[r2SCAN shifted to the HSE06 gap] RbAu2F7 (space group C2/c): principal refractive index at 589 nm (axis nearly normal to the ab plane) = 1.54, refractive index n_b at 589 nm = 1.69, n (λ = 589 nm, E at 6° to a) = 1.75
[r2SCAN shifted to the HSE06 gap] Cu2Pt3O8 (space group P-1, No. 2): refractive index at 589 nm at 19° to the c axis = 2.90, n (λ = 589 nm, E at 25° to a) = 3.02, refractive index n at 36° from [010] (λ = 589 nm) = 3.29
[r2SCAN+U shifted to the HSE06 gap] KCaCrF6 (space group P-31c, No. 163): ordinary refractive index at 589 nm = 1.43, n_c(589 nm) = 1.40
[r2SCAN+U shifted to the HSE06 gap] CaFeP2O7 (space group P2_1/c, No. 14): principal refractive index at 589 nm (axis nearly normal to the ab plane) = 1.68, n (λ = 589 nm, E at 3° to a) = 1.70, refractive index n_b at 589 nm = 1.71
[r2SCAN shifted to the HSE06 gap] Na2Ta4O11 (space group R-3c, No. 167): ordinary refractive index at 589 nm = 2.12, n_c(589 nm) = 2.20
[r2SCAN+U shifted to the HSE06 gap] Fe3VSb2(PO4)6 (space group P1, No. 1): n (λ = 589 nm, E at 57° to a) = 1.84, refractive index n at 27° from [010] (λ = 589 nm) = 1.85, n(589 nm, E ⊥ ab) = 1.94
[r2SCAN+rVV10 shifted to the HSE06 gap] BaAsSe2 (space group C2): principal refractive index at 589 nm (axis nearly normal to the ab plane) = 2.67, refractive index n_b at 589 nm = 2.92, n (λ = 589 nm, E at 3° to a) = 3.97
[r2SCAN+rVV10 shifted to the HSE06 gap] caesium tetrachloropalladate(II) (space group P4/mmm, No. 123): ordinary refractive index at 589 nm = 1.77, n_c(589 nm) = 1.60 [expt.: Cs2PdCl4 (phase not stated): refractive index 1.72 (at 589 nm, in the basal plane), refractive index 1.56 (at 589 nm, along c)]
[r2SCAN+rVV10 shifted to the HSE06 gap] Cs3BAs2 (space group C2/c, No. 15): refractive index at 589 nm at 51° to the c axis = 2.17, refractive index n_b at 589 nm = 2.18, n (λ = 589 nm, E at 31° to a) = 3.19
[r2SCAN+rVV10 shifted to the HSE06 gap] CsErSiS4 (space group P2_12_12_1, No. 19): a-axis refractive index at 589 nm = 2.25, refractive index n_b at 589 nm = 2.21, n_c(589 nm) = 2.17
[r2SCAN+rVV10 shifted to the HSE06 gap] KNa2GaI4 (space group P2/m, No. 10): n (λ = 589 nm, E at 6° to a) = 2.08, refractive index n_b at 589 nm = 2.09, principal refractive index at 589 nm (axis nearly normal to the ab plane) = 2.12
[r2SCAN shifted to the HSE06 gap] Ca2NbN3 (space group Cmc2_1, No. 36): a-axis refractive index at 589 nm = 2.47, refractive index n_b at 589 nm = 2.39, n_c(589 nm) = 2.39
[r2SCAN+rVV10 shifted to the HSE06 gap] GdAtCl2 (space group C2/m): refractive index at 589 nm at 38° to the c axis = 1.84, n (λ = 589 nm, E at 48° to a) = 1.97, refractive index n_b at 589 nm = 1.97
[r2SCAN+rVV10 shifted to the HSE06 gap] CsDySiS4 (space group P212121): a-axis refractive index at 589 nm = 2.25, refractive index n_b at 589 nm = 2.21, n_c(589 nm) = 2.18
[r2SCAN shifted to the HSE06 gap+SOC] CsTl3(SeO3)2 (space group P-3, No. 147): ordinary refractive index at 589 nm = 2.12, n_c(589 nm) = 2.06
[r2SCAN+U shifted to the HSE06 gap] BaIn2UBr8 (space group P2/m, No. 10): refractive index at 589 nm at 32° to the c axis = 1.93, refractive index n_b at 589 nm = 1.97, n (λ = 589 nm, E at 36° to a) = 2.11